triclinic CH8N4O4Te [P-1], (100) in-plane biaxial strain of +2%, no out-of-plane cell relaxation by HSE06+D3(BJ) => computed smallest direct gap 4.671 eV, hole mass (harmonic mean over directions) 2.728 m_e
monoclinic BaGe3Te4 [Pm], (100) in-plane biaxial strain of +1.5%, no out-of-plane cell relaxation by DFT-HSE06 => computed smallest direct gap 0.914 eV